Computed values

According to r2SCAN+rVV10, Al5P2AsSb2 in Imm2 (remark: doubtful: it includes the strain energy of another functional's geometry) has a formation energy of -0.45 eV per atom.
According to PET-OMat-S (machine-learned potential), Mg4SnTe4Se in Cm has a formation energy of -0.77 eV per atom.
According to HISS, a (100)-oriented film of BeTl2SiTe4 (with a thickness of about 8 Å, orientation given in the ordered crystal's own axes) has a calculated smallest direct gap of 1.296 eV.
According to vdW-DF3-opt2, WMoS2Se2 in C2/m (remark: doubtful: it includes the strain energy of another functional's geometry) has a formation energy of -0.80 eV per atom.
At the vdW-DF-C09 level, K5SrNa2Ag4As4 in P1 (closely spaced dopants) (remark: doubtful: it includes the strain energy of another functional's geometry) shows an interaction energy of the pair (negative for attraction) of -0.059 eV.
At the DFT (LDA) level, the neutral Br_Pd defect in K5PdO2Br in P4/mmm (36-atom host supercell, chemical potentials taken from the elemental phases) (remark: doubtful: it includes the strain energy of another functional's geometry) shows a formation energy of -1.30 eV.
At the DFT-r2SCAN level, BeCd2HgTe4 in I-42m shows a bulk modulus of 44 GPa.
At the DFT-HSE06 level, the neutral Vac_Cu defect (next to 6 In and 3 Sc) in intermetallic ScCuIn in P31m (cell size N_atoms = 27) shows a density of states within about 0.4 eV of the Fermi level of 0.384 states/eV per atom.
According to r2SCAN+D3(BJ), a freestanding sheet of titanium dichloride (TiCl2) in R3m (1 monolayer) has a mean distance to the nearest neighbour of 2.454 Å, a height between the outermost atoms of 3.163 Å and a lattice constant a of 3.250 Å.
At the PET-MAD-S 1.6 (machine-learned potential) level, In4AlP2Sb3 in C2 shows a bulk modulus of 53 GPa.
According to mBEEF, CdZn4S2Se3 in R3m (remark: doubtful: it includes the strain energy of another functional's geometry) has a formation energy of -0.76 eV per atom.
According to DFT-PBEsol, a (100)-oriented film of intermetallic RhPd4Ni4 (with a thickness of about 8 Å, orientation given in the ordered crystal's own axes) has a net magnetic moment of 0.62 μB per atom.
According to DFT-PBEsol, the Ga_Al defect (14-fold site) in intermetallic IrCuAl2 in Cmme (1 out of 24) has a substitution energy of 0.67 eV.
At the r2SCAN+SOC level, the neutral Vac_Ru defect (site 3 of 7) in intermetallic Ti3Ta2Nb2Ru7 in Pm (cell size N_atoms = 28) shows a density of states within about 0.4 eV of the Fermi level of 0.592 states/eV per atom.
According to DFT (LDA), N substituting for O in a sheet of H2P2ZrO6 (1 in 18) has a calculated widest gap near the Fermi level of 3.037 eV and a calculated gap between filled and empty levels of 0.356 eV.
At the rev-vdW-DF2 level, a (0001)-oriented film of intermetallic Mg4PdAu2 (with a thickness of about 15 Å, orientation given in the ordered crystal's own axes) shows a density of states within about 0.2 eV of the Fermi level of 0.367 states/eV per atom.